Computed values

[r2SCAN+U] MoSiP3O11 (#167): E_above_hull = 0.0 meV/atom, ρ = 3.14 g cm⁻³
[r2SCAN + spin-orbit coupling] LaAgF4 (P4/mmm), electrons: thermopower S with 1e+18 carriers/cm³ at 900 K = -565 μV/K, thermopower S with 1e+19 carriers/cm³ at 900 K = -368 μV/K, thermopower S with 1e+20 carriers/cm³ at 900 K = -181 μV/K
[r2SCAN+U] InFe2BiO6 (#146): F_vib including zero-point energy at 50 K = 58 meV/atom, F_vib including zero-point energy at 100 K = 56 meV/atom, F_vib including zero-point energy at 200 K = 46 meV/atom, F_vib including zero-point energy at 298 K = 28 meV/atom, F_vib including zero-point energy at 600 K = -66 meV/atom, F_vib including zero-point energy at 1000 K = -247 meV/atom
[r²SCAN] Bi2SmO4Cl (#123): averaged Sm self-IFC = 203 N/m, averaged Bi self-IFC = 211 N/m, averaged O self-IFC = 154 N/m, averaged Cl self-IFC = 28 N/m
[r2SCAN+rVV10] C2H13B11KNO (#12), 300 K: ω at 50% κ_ph accumulation = 39 1/cm, ω at 90% κ_ph accumulation = 94 1/cm
[HSE06] MnBa2Se3 (#62): high-frequency relative permittivity = 5.31, n = 2.31, birefringence Δn = 0.030, sub-gap reflectivity R = 0.156, electronic polarizability = 25.4 Å³ per formula unit
[r2SCAN+U and HSE06] MnBa2TeO6 (#225): wavenumber ν̃ of the most intense IR line = 596 1/cm, intensity of the strongest IR band = 2338 km/mol, ΣI_IR = 6896 km/mol, wavenumber of the highest-lying longitudinal polar phonon = 681 1/cm
[r²SCAN] MgZn3C4O12 (#148), 600 K: heat-carrier mean free path (median) = 7.9 nm, median group velocity v_g of the heat carriers = 3.4 km s⁻¹, median lifetime of heat-carrying phonons = 2.0 ps
[r²SCAN] YPt2B2C (I4/mmm): F_vib including zero-point energy at 50 K = 61 meV/atom, F_vib including zero-point energy at 100 K = 58 meV/atom, F_vib including zero-point energy at 200 K = 44 meV/atom, F_vib including zero-point energy at 298 K = 22 meV/atom, F_vib including zero-point energy at 600 K = -85 meV/atom, F_vib including zero-point energy at 1000 K = -281 meV/atom
[r²SCAN] LaSi3N5 (P212121): gravimetric heat capacity (T = 300 K) = 0.467 J/g·K
[r²SCAN] HgRb2F4 (#139): computed minimum direct band gap = 3.94 eV, computed energy gap including spin-orbit interaction = 2.30 eV
[r2SCAN+U and HSE06] orthorhombic AlFeO3: maximum longitudinal piezoelectric stress coefficient = 0.46 C/m², maximum longitudinal piezoelectric strain coefficient = 2.3 pC/N, largest piezoelectric shear constant d = 3.9 pC/N, magnitude of the hydrostatic piezoelectric strain constant = 0.5 pC/N, piezoelectric voltage constant g_33 maximized over crystal orientation = 19.0 mV m/N, largest electromechanical coupling k_t² = 0.6 %
[r2SCAN + spin-orbit coupling] PtSe2 (R-3m), holes (remark: The undoped crystal's own electrons and holes change the coefficient by 10 μV/K or more up to 10¹⁹ per cm³ at 600 K and up to 10²⁰ at 900 K, and the second set's often at heavier doping and lower temperature too. Those values, of which some even have their sign reversed, hang on the gap, and on giving electrons and holes the same relaxation time. r2SCAN usually makes a gap too narrow. HSE06 gives these bands a gap of 0.76 eV): thermopower S with 1e+18 carriers/cm³ at 300 K = 592 μV/K, thermopower S with 1e+19 carriers/cm³ at 300 K = 394 μV/K, thermopower S with 1e+20 carriers/cm³ at 300 K = 199 μV/K, thermopower S with 1e+21 carriers/cm³ at 300 K = 54 μV/K
[r²SCAN] TaSr3NaO6 (#167), 600 K: single-grain lattice thermal conductivity κ_l (a axis, 100 nm grain) = 1.9 W/(m K), grain-interior phonon thermal conductivity parallel to b at 100 nm grain size = 1.9 W/(m K), single-grain lattice thermal conductivity κ_l (c axis, 100 nm grain) = 2.0 W/(m K)
[HSE06] Ba2(H2PO3)2(C2O4) (#15): high-frequency relative permittivity = 2.64, n = 1.63, birefringence Δn = 0.095, sub-gap reflectivity R = 0.057, electronic polarizability = 20.6 Å³ per formula unit
[r²SCAN] Al3Li4Ge3O12Cl (#218) (remark: signs depend on the cell's orientation): piezoelectric charge coefficient d14 = 5.1 pC/N
[r2SCAN+U and HSE06] BaFe2O4 (Cmc21): static dielectric constant κ = 11.1
[r²SCAN] RbC4N5 (#14): Rb phonon band center = 72 1/cm, C phonon band center = 846 1/cm, N phonon band center = 616 1/cm
[HSE06 + spin-orbit coupling] CdAg2GeTe3Se (#8), mobile electrons: thermopower S with 1e+18 carriers/cm³ at 900 K = -286 μV/K, thermopower S with 1e+19 carriers/cm³ at 900 K = -249 μV/K, thermopower S with 1e+20 carriers/cm³ at 900 K = -142 μV/K
[r²SCAN] Y3Cu3Sb4 (I-43d), at 600 K: third-order anharmonic force in classically sampled thermal configurations as a percent of the harmonic force = 25, four-phonon share of heat-carrying phonon scattering in per cent = 11, Wigner coherence term as a percentage of total κ_L = 19
[r²SCAN] half-Heusler SnPtTh (remark: signs depend on the cell's orientation): piezo constant e14 = 0.51 C/m²
[r²SCAN] Ba2YB2O6Cl (#11), 300 K: phonon frequency below which 50% of the heat is carried for a grain size of 100 nm = 49 1/cm, phonon frequency below which 90% of the heat is carried for a grain size of 100 nm = 250 1/cm
[r²SCAN] SrSnTeO6 (P312): largest electro-optic tensor element r_ij = 0.12 pm/V, maximum electro-optic figure of merit n³r = 0.74 pm/V, largest n³r divided by the dielectric constant along the field = 0.08 pm/V
[r²SCAN] NiLa6Ge2S14 (#143): formation energy from the elements = -1.84 eV per atom
[r2SCAN+U] Mn2Sb2O7 (Fd-3m) (remark: without LO-TO splitting): highest-frequency Γ mode without LO–TO splitting = 860 1/cm
[r2SCAN + spin-orbit coupling] In2AsP (#115) (remark: The undoped crystal's own electrons and holes change the coefficient by 10 μV/K or more up to 10¹⁸ per cm³ at 600 K and up to 10¹⁹ at 900 K, and the second set's often at heavier doping and lower temperature too. Those values hang on the gap, and on giving electrons and holes the same relaxation time. r2SCAN usually makes a gap too narrow. HSE06 gives these bands a gap of 0.81 eV): intrinsic Seebeck coefficient along the a axis at 300 K = -719 μV/K, intrinsic Seebeck coefficient along the a axis at 600 K = -336 μV/K, intrinsic Seebeck coefficient along the a axis at 900 K = -209 μV/K, Seebeck coefficient S_c of the undoped material at 300 K = -723 μV/K, Seebeck coefficient S_c of the undoped material at 600 K = -340 μV/K, Seebeck coefficient S_c of the undoped material at 900 K = -212 μV/K
[r2SCAN+U and HSE06] Bi2FeSnO6 (P21/c): high-frequency relative permittivity = 5.58, lattice contribution to the permittivity ε_latt = 80.4, n = 2.36, birefringence Δn = 0.068, sub-gap reflectivity R = 0.164, electronic polarizability = 18.8 Å³ per formula unit
[r²SCAN] CoBaN3 (#12): highest phonon frequency ω_max = 1919 1/cm, phonon band center = 398 1/cm, equivalent Debye temperature for the first phonon frequency moment = 763 K, largest gap in the phonon spectrum = 1050 1/cm, energy of zero-point lattice vibrations = 74.0 meV/atom, specific heat at constant volume at 298 K = 0.397 J/g·K
[r2SCAN+rVV10] InAsS4 (#82), 600 K: third-order anharmonic force in classically sampled thermal configurations as a percent of the harmonic force = 24, four-phonon share of heat-carrying phonon scattering in per cent = 21, Wigner coherence term as a percentage of total κ_L = 8
[HSE06 + spin-orbit coupling] LaInSe2 (Amm2): intrinsic Seebeck coefficient along the a axis at 300 K = 112 μV/K, intrinsic Seebeck coefficient along the a axis at 600 K = 64 μV/K, intrinsic Seebeck coefficient along the a axis at 900 K = 51 μV/K, S_b (undoped, 300 K) = -107 μV/K, S_b (undoped, 600 K) = -51 μV/K, S_b (undoped, 900 K) = -16 μV/K
[r²SCAN] OsCa2O6 (#136): rms displacement of Ca along c at 298 K = 0.077 Å, r.m.s. amplitude of thermal vibration of Ca transverse to the c-axis at T = 298 K = 0.103 Å, rms displacement of Os along c at 298 K = 0.062 Å, r.m.s. amplitude of thermal vibration of Os transverse to the c-axis at T = 298 K = 0.070 Å, rms displacement of O along c at 298 K = 0.098 Å, r.m.s. amplitude of thermal vibration of O transverse to the c-axis at T = 298 K = 0.110 Å
[r2SCAN+rVV10] MgHg2Te3 (Cc), at 300 K: phonon frequency below which 50% of the heat is carried for a grain size of 100 nm = 21 1/cm, phonon frequency below which 90% of the heat is carried for a grain size of 100 nm = 68 1/cm